Simulation summary

1. SiMe3Cl adsorbed on bare β-Si3N4(10-10), coverage 0.76 per nm², reacted: split into SiC3H9 (on N) and Cl (on Si), 1 Si-Cl bond opened: rev-vdW-DF2//r2SCAN+rVV10 (remark: not checked against measurements; other products may be lower) reactive adsorption energy from the gas (negative if exothermic) -3.63 eV
2. reaction Ti(N(CH3)2)2Cl2* + SiI3* → Ti(N(CH3)2)2Cl* + SiClI3* on Si-terminated C49-TiSi2(021) (axes a < c < b): harmonic transition-state theory on r2SCAN+rVV10//rev-vdW-DF2 (remark: the same calculation in rev-vdW-DF2 missed its lab check on barriers; the surface itself rearranges; an adsorbate has partly split; further bonds break past the saddle) log10 of the forward rate coefficient in s⁻¹ per surface site at 200 °C, for unit coverages of the reactants 0.1, log10 of the forward rate coefficient in s⁻¹ per surface site at 300 °C, for unit coverages of the reactants 2.5, log10 of the forward rate coefficient in s⁻¹ per surface site at 400 °C, for unit coverages of the reactants 4.2
3. amorphous indium-gallium oxide (1:1 In:Ga), O atom (bonded to 2 In and 1 Ga; 2.61 Å from the defect) at an O vacancy with one H 2.4 Å away (charge -1; as H on metal; the missing O was bonded to 1 In and 2 Ga; the metals nearest to the vacant site are Ga at 1.3 Å, In at 1.9 Å, Ga at 2.2 Å, Ga at 3.6 Å and In at 3.6 Å): HSE06 on r2SCAN geometries (remark: such values missed their lab check; a learned potential made the glass; metals trap two of the electrons, and in HSE06 such forms are almost never as stable as charge +1) ¹⁷O C_Q 3.85 MHz
4. interstitial H near the interface of Si3N4 on the polar faces of Al0.25Ga0.75N, 0.1 Å into the amorphous Si3N4 from interface 2, the N face, (000-1), of Al0.25Ga0.75N against Si3N4, bonded to 1 N at charge +1, bonded to 1 Si at charge -1: TASK (remark: one site in one model; includes a wider rearrangement of the stack; the H stays a proton, with its electrons on the stack's own atoms; its depth differs with its charge; the same calculation in HSE06 missed its lab check) spacing of the (q/q−1) and (q+1/q) charge transition levels, U_eff = ε(q/q−1) − ε(q+1/q), at q = 0 -3.97 eV
5. gaseous TeCl(NEt2), name: chloro(diethylamido)tellurium: G0W0@ωB97X-D3(BJ)//ωB97X-D3(BJ) (remark: not checked against measurements) electron binding energy of occupied level 14, numbered downward from the highest with degenerate levels taken together 18.3 eV, electron binding energy of occupied level 15, numbered downward from the highest with degenerate levels taken together 20.7 eV, electron binding energy of occupied level 16, numbered downward from the highest with degenerate levels taken together 20.7 eV, electron binding energy of occupied level 17, numbered downward from the highest with degenerate levels taken together 23.2 eV, electron binding energy of occupied level 18, numbered downward from the highest with degenerate levels taken together 24.5 eV, electron binding energy of occupied level 19, numbered downward from the highest with degenerate levels taken together 24.6 eV
6. Si vacancy on Ni/Si-terminated δ-Ni2Si(011), ideal cut, lowest-energy termination: RPBE (remark: not checked against measurements; a lower form of the defect may exist; may depend on the cell's size; this ideal face wouldn't be stable in equilibrium) effective formation energy, measured from the perfectly stoichiometric bulk crystal at 300 °C -0.18 eV
7. HfC (Fm-3m), dissolved Mn, rich limits set by the pure elements or spontaneous vacancies, ignoring other compounds: RPBE on r2SCAN geometries (remark: the same calculation in r2SCAN missed its lab check; this route is in doubt) equilibrium Ea for Hf-vacancy-assisted diffusion from the ground-state site, Hf-rich 10.85 eV, equilibrium activation energy Q for diffusion via Hf vacancies in the C-rich limit, measured from its lowest-energy site 9.73 eV
8. single Hf atom adsorbed on monolayer 1T-HfS2: PBEsol (remark: the same calculation in r2SCAN+rVV10 missed its lab check on metal adatoms) adsorption energy relative to the free atom (negative = bound) -5.848 eV
9. tetragonal zirconium(IV) silicate (ZrSiO4) (I41/amd), (F(O) + V(Zr)) complex, in its lowest form at each charge: r2SCAN (remark: not checked against measurements) transition level (-/3-) above Ev 0.97 eV, pressure coefficient of the (-1/-3) charge transition level with respect to the valence band edge 16 meV/GPa, d[EC − ε(-1/-3)]/dP 12 meV/GPa
10. N on O's site with added H near the interface of amorphous Al2O3 on β-Ga2O3(-201), 3.3 Å into the β-Ga2O3 from interface 1: HSE06 (remark: one site in one model) total spin magnetisation in charge state 0 0.00 μ_B
11. diffusion of the Si self-interstitial along the coincidence interface of C54 TiSi2(001) with N-terminated TiN(111), matched at 7:19 surface cells, rotated by 4.2°, TiN strained by -3.1% and -3.6%, with a the shortest axis and c the longest: r2SCAN (remark: this method missed its lab check; an idealized interface) migration activation energy Ea,m parallel to [110] 1.18 eV, migration activation energy in-plane, at right angles to [110] 1.18 eV, excess migration barrier over bulk for the easiest direction 1.12 eV, migration barrier in the easiest direction minus the bulk's, plus the segregation energy -0.90 eV
12. hexagonal zirconium boride (ZrB2) (P6/mmm), vacancy-assisted K migration, on Zr's site, paired with a vacancy of Zr: optB86b-vdW on r2SCAN geometries (remark: not checked against measurements; may not be converged with the cell's size) vacancy–solute binding energy, positive for attraction -0.33 eV
13. amorphous In-Ga-Zn-O (In:Ga:Zn = 5:1:3), In atom (bonded to 5 O; 3.00 Å from the defect) at an O vacancy (charge +2; the missing O was bonded to 3 In and 1 Zn; nearest metals Zn at 2.2 Å, In at 2.4 Å, In at 2.5 Å, In at 2.6 Å and In at 3.0 Å): LAK on r2SCAN geometries (remark: such values missed their lab check, which had only other elements; a learned potential made the glass) C_Q(¹¹⁵In) 253 MHz
14. cubic tantalum(IV) carbide (TaC) (Fm-3m), iodine trapped by the carbon vacancy, I next to 6 Ta and 12 C, including the vacancy's formation, I taken from I2 gas, removed C referred to the pure element: r2SCAN (remark: not checked against measurements; the small cell strains the trapped impurity, raising its energy) energy of solution ΔE_sol (ZPE not included) 9.44 eV, heat of solution with zero-point correction 9.48 eV
15. amorphous In-Ga-Zn-O (In:Ga:Zn = 3:1:1), In atom (neighbours O at 2.14, 2.17, 2.25, 2.25 and 2.28 Å; H at 1.84 Å; nearest metal Ga at 3.02 Å; 1.84 Å from the defect) at an O vacancy holding two H (charge +2; as one H on metal and a hydroxyl; the missing O was bonded to 4 In; nearest metals In at 2.1 Å, In at 2.5 Å, In at 2.6 Å, In at 3.1 Å and In at 3.7 Å): r2SCAN ΔSCF (remark: not checked against measurements; a learned potential made the glass; without the cell's charged background, about 0.2 eV higher per unit of positive charge) core-electron binding energy shift ΔCEBE of In 3d from the In mean in the defect-free film -0.05 eV
16. polar orthorhombic (Pca21) HfO2 with Mg on 6.25% of the cation sites and compensating vacancies on 3.12% of the O sites, clamped to the polar phase's (001) plane at -2% biaxial strain, in its own lowest orientation, one quasi-random Hf30Mg2O62 cell: r2SCAN+rVV10 effective coordination number around Mg 5.2, average bond length lav of Mg 2.068 Å, effective coordination number around Hf 6.6, average bond length lav of Hf 2.120 Å, effective coordination number around O 3.4, average bond length lav of O 2.117 Å
17. reaction Ni(EtCp)2* → Ni(cyclo[C(CHCH3)CHCHCHCH])(EtCp)* + H* on Ni/Si-terminated NiSi(111) precovered with 2.6 H per nm², 1.54 nm² cell: r2SCAN+rVV10//rev-vdW-DF2 (remark: the same calculation in rev-vdW-DF2 missed its lab check on clean surfaces' barriers; any barrier to entering the layer is left out) saddle-point energy with respect to the gaseous reactant -0.63 eV
18. B2H6-adsorbed hydroxylated bixbyite In2O3 (111) surface, 3.4 bridging OH groups/nm², coverage 0.56 per nm², intact: ωB97M-V//r2SCAN+rVV10 (remark: not checked against measurements; at best metastable, as a reacted form is lower in r2SCAN+rVV10) electronic adsorption energy ΔE_ads, exothermic negative -0.49 eV
19. α-cristobalite SiO2(101) with 2.4 OSiMe3 and 2.4 OH per nm², S atom (bonded to O of the surface; accepting 2 H bonds from O) of adsorbed atomic S, coverage 0.61 per nm²: r2SCAN ΔSCF on r2SCAN+rVV10 geometries (remark: not checked against measurements; one of several forms of this termination; at best metastable, as a reacted form is lower) ΔBE_initial(S 2p3/2) vs. S bonded to 2 H in H2S(g) -0.45 eV
20. amorphous indium-zinc oxide (1:1 In:Zn), In atom (bonded to 5 O and 1 H; to 6 O without the defect; 1.95 Å from the defect) at an O vacancy holding two H (charge 0; as two H on metals; the missing O was bonded to 3 In; nearest metals In at 1.9 Å, In at 2.3 Å, In at 2.4 Å, Zn at 3.2 Å and Zn at 3.3 Å): r2SCAN (remark: not checked against measurements; a learned potential made the glass; includes a lasting rearrangement of the glass; with the core hole its sign may differ) In 1s XPS binding energy shift (initial-state approximation) referenced to the mean of all In sites in the defect-free film 0.04 eV, initial-state In 1s core-level binding energy shift relative to the same atom in the defect-free structure 0.20 eV
21. zincblende zinc monoselenide (F-43m), point defect Pb(Zn): HSE06 (remark: a further charge may be stable) highest stable charge state 2 e, lowest stable charge state 0.00 e
22. monoclinic gallium sesquioxide, (Ca(Ga) + Fe(Ga)) complex, charge +1, spin 3/2, on the Ga site with 6 O at a mean 2.00 Å and the Ga site with 6 O at a mean 2.00 Å, about C1 symmetry, nucleus: Ga with 6 O at 1.91 to 2.11 Å, 3.06 Å from the atom with the most spin: r2SCAN on HSE06 geometries (remark: the ground state is unsure) CQ(⁶⁹Ga) 13.4 MHz, ∫(ρ↑ − ρ↓) dV over the atom's Voronoi cell 0.001 electrons
23. W(CH3)6* dissociation to W(CH2)(CH3)5* + H* over Si-precovered, Si-terminated tetragonal WSi2(112) (14.5 adatoms/nm²), 1.24 nm² cell: rev-vdW-DF2 (remark: the search may have missed a lower arrangement of the layer; a lower path, on which other bonds change too, may exist; the barrier may be too low, as DFT didn't follow the whole path) C-H bond length in the transition state (breaking bond) 2.12 Å, transition-state imaginary-mode wavenumber with immobile slab atoms, sign dropped 136 cm-1, Bader charge on the adsorbate in the transition state (net) -0.67 e, zero-point energy contribution to the forward activation barrier -0.18 eV
24. AlH(CH3)* on Al-terminated Al3Ta(110) precovered with 17.2 Al*/nm², 1.4 nm² cell: rev-vdW-DF2 shortest adsorbate-surface Al-Al bond length 2.74 Å, shortest adsorbate-to-substrate H–Al bond distance 1.81 Å, internal Al-C bond length of the adsorbate 1.97 Å, internal C-H bond length of the adsorbate 1.10 Å, internal Al-H bond length of the adsorbate 1.74 Å
25. reaction of the HF2⁻ anion with SiH2(GeH3)–GeH3 (model compound for SiGe) that cleaves the Si–Ge linkage in water, 4 further explicit waters, etchant at 1 mol/L, associative path: PBE0-D3(BJ)/SMD//B3LYP-D4 (remark: this method missed its lab check; in ωB97M-V/SMD it lies below a neighboring minimum, so is no barrier from that side) ΔG_TS4 relative to the sum of the isolated reactants (H transfer, T = 25 °C) 68.6 kJ/mol
26. elementary step SiH2I* → SiH2* + I* on the Si-terminated (210) surface of HfSi (cell with b < c < a): optB88-vdW//rev-vdW-DF2 (remark: not checked against measurements) surface reaction energy ΔE, each adsorbate in its own cell -0.26 eV
27. amorphous indium-gallium oxide (1:2 In:Ga), Ga atom (bonded to 4 O; 3.67 Å from the defect) at interstitial H (charge -1; as a hydroxyl; nearest metals Ga at 2.5 Å, Ga at 2.5 Å, Ga at 2.5 Å, Ga at 2.6 Å and In at 2.8 Å): r2SCAN (remark: such values missed their lab check; a learned potential made the glass; metals trap two of the electrons, and in HSE06 such forms are almost never as stable as charge +1; includes a lasting rearrangement of the glass) ⁷¹Ga quadrupole coupling C_Q (eQV_zz/h) 14.5 MHz, quadrupolar asymmetry parameter ηQ 0.12
28. Si2H6* → 2 SiH3* on (CH3)3CN-precovered Mo(110) (1.7 (CH3)3CN/nm²), 1.75 nm² cell: optB88-vdW//rev-vdW-DF2 (remark: the same calculation in rev-vdW-DF2 missed its lab check on clean surfaces' barriers; an adsorbed state may be short-lived; the path may rise further; only an estimate, as no saddle converged; further bonds break past the saddle) reverse barrier referenced to the products adsorbed separately 4.28 eV
29. oxygen-vacancy–hydrogen complex near the interface of an amorphous HfO2 film on amorphous SiO2, 5.5 Å into the amorphous SiO2 from interface 1: TASK (remark: one site in one model; one charge is only metastable; the passivant doesn't stay bonded at the defect; the same calculation in HSE06 missed its lab check) (+3/+1) charge transition level above the VBM of amorphous HfO2 -0.03 eV, (+2/+1) charge transition level above the VBM of amorphous HfO2 -1.87 eV
30. monoclinic hafnium(IV) oxide, (Ca(Hf) + Nb(Hf)) complex, charge -2, spin 1/2, about C1 symmetry, nucleus: Nb with 7 O at 1.95 to 2.27 Å, part of the defect and with the most spin: PBEsol on HSE06 geometries (remark: transition-metal guests' couplings missed their lab check; much of the isotropic part may be the PAW potential's error; the PAW potential put a test molecule's isotropic part far off; the orbital term is left out, and may be large) ⁹³Nb isotropic hyperfine coupling constant -143 MHz
31. bare NiAl(110), ordered monolayer of the thiol C7H8S (R-SH → RS* + ½ H2, R = benzyl), 3.46 molecules per nm², 2 per cell: optB88-vdW on rev-vdW-DF2 geometries (remark: not checked against measurements) average reaction energy per adsorbate (uncoated surface and gas as reference, negative = favourable) -1.68 eV
32. glassy InGaZnO4, In atom (bonded to 5 O; 3.83 Å from the defect) at an O vacancy holding two H (charge 0; as one H on metal and a hydroxyl; the missing O was bonded to 3 In; nearest metals In at 2.0 Å, In at 2.2 Å, In at 2.3 Å, Zn at 3.0 Å and In at 3.2 Å): LAK on r2SCAN geometries (remark: such values missed their lab check, which had only other elements; a learned potential made the glass; includes a lasting rearrangement of the glass) C_Q(¹¹⁵In) 336 MHz